Calculated properties

amorphous InGaZnO4, O atom (bonded to 3 In; 2.75 Å from the defect) at an O vacancy holding one H (charge +1; as H on metal; the missing O was bonded to 1 In and 3 Ga; nearest metals Ga at 2.0 Å, Ga at 2.3 Å, Ga at 2.4 Å, In at 2.5 Å and Ga at 3.7 Å)
functional: HSE06 on r2SCAN geometries
remark: such values missed their lab check; a learned potential made the glass
¹⁷O C_Q: 4.69 MHz

amorphous 1:2:1 indium-gallium-zinc oxide, O atom (bonded to 1 In, 1 Ga and 1 Zn; 3.23 Å from the defect) at interstitial H (charge -1; as a hydroxyl; nearest metals Ga at 2.5 Å, Ga at 2.6 Å, Ga at 2.9 Å, Ga at 3.0 Å and Zn at 3.2 Å)
functional: HSE06 on r2SCAN geometries
remark: such values missed their lab check; a learned potential made the glass; metals trap two of the electrons, and in HSE06 such forms are almost never as stable as charge +1
¹⁷O C_Q: 4.85 MHz

amorphous 1:1:2 indium-gallium-zinc oxide, O atom (bonded to 1 In, 1 Ga and 2 Zn; 3.81 Å from the defect) at an O vacancy (charge +2; the missing O was bonded to 1 In and 3 Zn; nearest metals In at 2.1 Å, Zn at 2.3 Å, Zn at 2.5 Å, Zn at 2.8 Å and Ga at 3.4 Å)
functional: DFT-r2SCAN
remark: such values missed their lab check; a learned potential made the glass
¹⁷O C_Q: -2.32 MHz
quadrupolar asymmetry: 0.78

amorphous 3:1:1 indium-gallium-zinc oxide, O atom (bonded to 2 In and 1 Ga; 3.11 Å from the defect) at interstitial H (charge -1; as H on metal; nearest metals In at 2.0 Å, In at 2.0 Å, In at 2.8 Å, In at 2.9 Å and In at 3.0 Å)
functional: LAK on r2SCAN geometries
remark: such values missed their lab check; a learned potential made the glass; usually not the lowest form at this charge; includes a lasting rearrangement of the glass
¹⁷O C_Q: 4.70 MHz